Simulation summary

K3Hg11 [Immm]; r²SCAN+rVV10, harmonic; minimum optical phonon frequency at q = 0 (r2SCAN, imaginary given as negative) -15 cm-1; highest Γ-point phonon frequency without LO-TO splitting (r2SCAN) 125 cm-1; min. cell-doubling phonon freq. (r2SCAN, imaginary as negative) -11 cm-1; max. phonon freq. (r2SCAN) 128 cm-1
NdNiSi3 [Cmmm]; r²SCAN, harmonic; minimum optical phonon frequency at q = 0 (r2SCAN, imaginary given as negative) 68 cm-1; highest Γ-point phonon frequency without LO-TO splitting (r2SCAN) 478 cm-1; min. cell-doubling phonon freq. (r2SCAN, imaginary as negative) 25 cm-1; r²SCAN minimum phonon frequency (negative if imaginary, otherwise set to 0) 0 cm-1; max. phonon freq. (r2SCAN) 478 cm-1; first moment of the normalized r2SCAN phonon density of states 235 cm-1
LaInO [P4/nmm]; r²SCAN, harmonic; minimum optical phonon frequency at q = 0 (r2SCAN, imaginary given as negative) 43 cm-1; highest Γ-point phonon frequency without LO-TO splitting (r2SCAN) 424 cm-1; min. cell-doubling phonon freq. (r2SCAN, imaginary as negative) 12 cm-1; max. phonon freq. (r2SCAN) 511 cm-1
Sc4SbTe3 [P63/mmc], element: Te; r²SCAN+rVV10, harmonic; minimum optical phonon frequency at q = 0 (r2SCAN, imaginary given as negative) 41 cm-1; highest Γ-point phonon frequency without LO-TO splitting (r2SCAN) 229 cm-1; min. cell-doubling phonon freq. (r2SCAN, imaginary as negative) 21 cm-1; r²SCAN minimum phonon frequency (negative if imaginary, otherwise set to 0) 0 cm-1; max. phonon freq. (r2SCAN) 229 cm-1; first moment of the normalized r2SCAN phonon density of states 150 cm-1
Hg3BeS4 [I-42m], element: Hg; r²SCAN, harmonic; minimum optical phonon frequency at q = 0 (r2SCAN, imaginary given as negative) 28 cm-1; highest Γ-point phonon frequency without LO-TO splitting (r2SCAN) 490 cm-1; min. cell-doubling phonon freq. (r2SCAN, imaginary as negative) 22 cm-1; r²SCAN minimum phonon frequency (negative if imaginary, otherwise set to 0) 0 cm-1; max. phonon freq. (r2SCAN) 513 cm-1; first moment of the normalized r2SCAN phonon density of states 202 cm-1
HfB12 [Fm-3m], element: Hf; r²SCAN, harmonic; minimum optical phonon frequency at q = 0 (r2SCAN, imaginary given as negative) 162 cm-1; highest Γ-point phonon frequency without LO-TO splitting (r2SCAN) 1112 cm-1; min. cell-doubling phonon freq. (r2SCAN, imaginary as negative) 50 cm-1; r²SCAN minimum phonon frequency (negative if imaginary, otherwise set to 0) 0 cm-1; max. phonon freq. (r2SCAN) 1112 cm-1; first moment of the normalized r2SCAN phonon density of states 636 cm-1
Ba2Sr2CaTi5O15 [Pm]; r²SCAN, harmonic; minimum optical phonon frequency at q = 0 (r2SCAN, imaginary given as negative) 45 cm-1; highest Γ-point phonon frequency without LO-TO splitting (r2SCAN) 813 cm-1; min. cell-doubling phonon freq. (r2SCAN, imaginary as negative) 39 cm-1; r²SCAN minimum phonon frequency (negative if imaginary, otherwise set to 0) 0 cm-1; max. phonon freq. (r2SCAN) 830 cm-1; first moment of the normalized r2SCAN phonon density of states 322 cm-1
Sc4O4SeS2 [Amm2]; r²SCAN, harmonic; minimum optical phonon frequency at q = 0 (r2SCAN, imaginary given as negative) 61 cm-1; highest Γ-point phonon frequency without LO-TO splitting (r2SCAN) 590 cm-1; min. cell-doubling phonon freq. (r2SCAN, imaginary as negative) -43 cm-1; r²SCAN minimum phonon frequency (negative if imaginary, otherwise set to 0) -43 cm-1; max. phonon freq. (r2SCAN) 645 cm-1
KCu3As2 [C2/m]; r²SCAN+rVV10, harmonic; minimum optical phonon frequency at q = 0 (r2SCAN, imaginary given as negative) 63 cm-1; highest Γ-point phonon frequency without LO-TO splitting (r2SCAN) 238 cm-1; min. cell-doubling phonon freq. (r2SCAN, imaginary as negative) 32 cm-1; r²SCAN minimum phonon frequency (negative if imaginary, otherwise set to 0) 0 cm-1; max. phonon freq. (r2SCAN) 245 cm-1; first moment of the normalized r2SCAN phonon density of states 143 cm-1
HgGa4Sb4Te [R3m]; r²SCAN, harmonic; minimum optical phonon frequency at q = 0 (r2SCAN, imaginary given as negative) 21 cm-1; highest Γ-point phonon frequency without LO-TO splitting (r2SCAN) 222 cm-1; min. cell-doubling phonon freq. (r2SCAN, imaginary as negative) 13 cm-1; r²SCAN minimum phonon frequency (negative if imaginary, otherwise set to 0) 0 cm-1; max. phonon freq. (r2SCAN) 226 cm-1; first moment of the normalized r2SCAN phonon density of states 132 cm-1
BaAg4Te3 [Cmcm], element: Te; r²SCAN+rVV10, harmonic; minimum optical phonon frequency at q = 0 (r2SCAN, imaginary given as negative) 14 cm-1; highest Γ-point phonon frequency without LO-TO splitting (r2SCAN) 167 cm-1; min. cell-doubling phonon freq. (r2SCAN, imaginary as negative) -21 cm-1; max. phonon freq. (r2SCAN) 168 cm-1
Ga2MoO6 [P42/mnm]; r²SCAN, harmonic; minimum optical phonon frequency at q = 0 (r2SCAN, imaginary given as negative) 25 cm-1; highest Γ-point phonon frequency without LO-TO splitting (r2SCAN) 842 cm-1; min. cell-doubling phonon freq. (r2SCAN, imaginary as negative) 6 cm-1; r²SCAN minimum phonon frequency (negative if imaginary, otherwise set to 0) 0 cm-1; max. phonon freq. (r2SCAN) 842 cm-1; first moment of the normalized r2SCAN phonon density of states 381 cm-1
LaTiO2N [I2_12_12_1]; r²SCAN+rVV10, harmonic; minimum optical phonon frequency at q = 0 (r2SCAN, imaginary given as negative) 36 cm-1; highest Γ-point phonon frequency without LO-TO splitting (r2SCAN) 868 cm-1; min. cell-doubling phonon freq. (r2SCAN, imaginary as negative) -57 cm-1; r²SCAN minimum phonon frequency (negative if imaginary, otherwise set to 0) -57 cm-1; max. phonon freq. (r2SCAN) 897 cm-1
La8Ge5S [I-4], element: S; r²SCAN, harmonic; minimum optical phonon frequency at q = 0 (r2SCAN, imaginary given as negative) 52 cm-1; highest Γ-point phonon frequency without LO-TO splitting (r2SCAN) 206 cm-1; min. cell-doubling phonon freq. (r2SCAN, imaginary as negative) 37 cm-1; r²SCAN minimum phonon frequency (negative if imaginary, otherwise set to 0) 0 cm-1; max. phonon freq. (r2SCAN) 206 cm-1; first moment of the normalized r2SCAN phonon density of states 107 cm-1
Sc2AsTe [P6_3/mmc]; r²SCAN, harmonic; minimum optical phonon frequency at q = 0 (r2SCAN, imaginary given as negative) 81 cm-1; highest Γ-point phonon frequency without LO-TO splitting (r2SCAN) 263 cm-1; min. cell-doubling phonon freq. (r2SCAN, imaginary as negative) 44 cm-1; r²SCAN minimum phonon frequency (negative if imaginary, otherwise set to 0) 0 cm-1; max. phonon freq. (r2SCAN) 263 cm-1; first moment of the normalized r2SCAN phonon density of states 170 cm-1